Calculated properties

Formula & Space group & Method & Static permittivity \\
\hline
NaBiF4 & I41/amd & r²SCAN & 24.5 \\